First-principles data

Compound; Space group; Case; Theory; Remark; Result
Ti₃MnMg₂O₈; R3m, rhombohedral; u: 3.0, double counting: following, bands: pbesol, kelvin: 600; PBEsol+DMFT at 600 K with U = 3 eV, paramagnetic, with an assumed rate for phonons; with mostly assumed scattering; "paramagnet's resistivity at 600 K by DMFT 250 μΩ cm; paramagnet's Seebeck coefficient at 600 K by DMFT -47 μV/K"
KIr2O4; P21/m; double counting: fixed, bands: r2scan, kelvin: 600; r2SCAN+DMFT at 600 K with a fixed double counting, paramagnetic, with an assumed rate for phonons; with mostly assumed scattering; "paramagnet's resistivity at 600 K by DMFT 250 μΩ cm; paramagnet's Seebeck coefficient at 600 K by DMFT 24 μV/K"
Pd₂Cr; Immm, orthorhombic; j: 0.2, double counting: fixed, bands: r2scan, kelvin: 600; r2SCAN+DMFT at 600 K with J = 0.2 eV and a fixed double counting, paramagnetic, with an assumed rate for phonons; with mostly assumed scattering; "paramagnet's resistivity at 600 K by DMFT 40 μΩ cm; paramagnet's Seebeck coefficient at 600 K by DMFT 24 μV/K"
Co₂MnTa; Fm-3m, cubic; j: 0.5, double counting: fixed, bands: r2scan, kelvin: 600; r2SCAN+DMFT at 600 K with J = 0.5 eV and a fixed double counting, paramagnetic, with an assumed rate for phonons; -; "paramagnet's resistivity at 600 K by DMFT 101 μΩ cm; paramagnet's Seebeck coefficient at 600 K by DMFT -25 μV/K"
Fe₅Ta₄Sb₄; P-43m, cubic; j: 0.2, double counting: fixed, bands: r2scan, kelvin: 600; r2SCAN+DMFT at 600 K with J = 0.2 eV and a fixed double counting, paramagnetic, with an assumed rate for phonons; with mostly assumed scattering; "paramagnet's resistivity at 600 K by DMFT 3868 μΩ cm; paramagnet's Seebeck coefficient at 600 K by DMFT -118 μV/K"
Cu₃LaSr₂O₆; Cmcm, orthorhombic; double counting: fixed, bands: r2scan, kelvin: 600; r2SCAN+DMFT at 600 K with a fixed double counting, paramagnetic, with an assumed rate for phonons; with mostly assumed scattering; paramagnet's resistivity at 600 K by DMFT 261 μΩ cm
CoFe₃As₄; Pm, monoclinic; j: 1.2, double counting: fixed, bands: r2scan, kelvin: 600; r2SCAN+DMFT at 600 K with J = 1.2 eV and a fixed double counting, paramagnetic, with an assumed rate for phonons; -; paramagnet's resistivity at 600 K by DMFT 207 μΩ cm
Ba3Ti3H2O7; P4/mmm; double counting: fixed, bands: r2scan, kelvin: 600; r2SCAN+DMFT at 600 K with a fixed double counting, paramagnetic, with an assumed rate for phonons; with mostly assumed scattering; paramagnet's resistivity at 600 K by DMFT 223 μΩ cm